We ran HSE06 on substitutional cobalt on the hafnium site in monoclinic HfO2 (charge +2, spin 3/2, about C1 symmetry, nucleus: Hf with 7 O at 2.02 to 2.30 Å, 3.85 Å from the atom with the most spin) (remark: hardly checked against measurements for such a metal; a lower, rearranged state exists; the ground state is unsure; the isotropic part lacks core polarization) and found that its ¹⁷⁷Hf principal hyperfine coupling constant (smallest in magnitude) is -8.53 MHz, its intermediate-magnitude principal value of the ¹⁷⁷Hf hyperfine tensor is -9.14 MHz and its principal component of A(¹⁷⁷Hf) with the largest absolute value is -9.86 MHz.